Simulation summary

* ZrHfSe2Te2 in P3m1, No. 156, As_{Se} center (next to 3 Hf), 1-in-8 replacement: r2SCAN+D3(BJ) density of states within about 0.4 eV of the Fermi level 0.187 states/eV per atom